{"compound": "trigonal Ti2S3Se", "space_group": "P3m1", "method": "PBE+D3(BJ)", "unit cell dimension a [angstrom]": 3.385, "lattice parameter c [angstrom]": 11.60, "ρ [g/cm3]": 3.907, "average nearest-neighbor distance [angstrom]": 2.430, "shortest S–neighbor distance in the first coordination shell [angstrom]": 2.390, "first-shell S bond distance (max.) [angstrom]": 2.420}